Computed values

r2SCAN+rVV10 predicts that an Ag(100) substrate with a pseudomorphic Cu coating (3 monolayers) has a Φ of 4.32 eV, a shortest interfacial bond length to substrate Ag of 2.66 Å, a first-layer Bader charge per atom of 0.06 e, an abs(m_s) per atom in the topmost layer, Hirshfeld partitioning of 0.00 Bohr magnetons and a top-layer d-band center, ε_d − E_F of -2.35 eV. rev-vdW-DF2 gives an adlayer of atomic Cl on Mo/Si-terminated tetragonal MoSi2(110) (1.25 nm² cell) a work function of the adsorbate-covered surface at 7.2 per nm² of 5.92 eV, an adsorbate Bader charge, averaged over the adlayer, at 7.2 adsorbates/nm² of -0.55 e, a work function of the adsorbate-covered surface at 8.8 per nm² of 5.78 eV, an adsorbate Bader charge, averaged over the adlayer, at 8.8 adsorbates/nm² of -0.57 e, a work function of the adsorbate-covered surface at 9.6 per nm² of 5.58 eV and an adsorbate Bader charge, averaged over the adlayer, at 9.6 adsorbates/nm² of -0.57 e. rev-vdW-DF2 predicts that SiH* on Cu(111) (0.9 nm² cell) (remark: at best metastable in rev-vdW-DF2) has a work function of the adsorbate-covered surface at 14.4 per nm² of 4.52 eV and an adsorbate Bader charge, averaged over the adlayer, at 14.4 adsorbates/nm² of 0.06 e. rev-vdW-DF2 gives CH2CHCH2/CoSi2(111) adlayer system with Si termination (1.12 nm² cell) (remark: the surface itself rearranges; the thin slab's top layer has slid) a work function of the adsorbate-covered surface at 4.5 per nm² of 3.93 eV, an adsorbate Bader charge, averaged over the adlayer, at 4.5 adsorbates/nm² of -1.01 e, a work function of the adsorbate-covered surface at 5.4 per nm² of 3.93 eV, an adsorbate Bader charge, averaged over the adlayer, at 5.4 adsorbates/nm² of -0.89 e, a work function of the adsorbate-covered surface at 6.3 per nm² of 4.17 eV and an adsorbate Bader charge, averaged over the adlayer, at 6.3 adsorbates/nm² of -0.82 e. r2SCAN+rVV10 gives pseudomorphic Zr on Ta(100) (2 monolayers) a Φ of 3.97 eV, a shortest interfacial bond length to substrate Ta of 3.02 Å, a first-layer Bader charge per atom of 0.63 e, an abs(m_s) per atom in the topmost layer, Hirshfeld partitioning of 0.58 Bohr magnetons and a top-layer d-band center, ε_d − E_F of 1.48 eV. r2SCAN+rVV10 predicts that pseudomorphic Al on Ir(100) (3 monolayers) has a Φ of 4.35 eV, a shortest interfacial bond length to substrate Ir of 2.58 Å, a first-layer Bader charge per atom of 1.52 e and an abs(m_s) per atom in the topmost layer, Hirshfeld partitioning of 0.00 Bohr magnetons. r2SCAN+rVV10 gives a full inhibitor layer of trimethoxy(propyl)silane (bound by Si(nPr)(OMe)3 → SiC5H13O2* + CH3O*) on clean (001) surface of C54-TiSi2 (1.57 nm² cell, 1.3 molecules per nm²) (remark: sensitive to the site; the slab has a lower form) a Φ of 2.71 eV. r2SCAN+rVV10 predicts that an Ag(100) substrate with a pseudomorphic Fe coating (2 monolayers) has a Φ of 3.78 eV, a shortest interfacial bond length to substrate Ag of 2.76 Å, a first-layer Bader charge per atom of 0.13 e, an abs(m_s) per atom in the topmost layer, Hirshfeld partitioning of 3.14 Bohr magnetons and a top-layer d-band center, ε_d − E_F of -1.32 eV.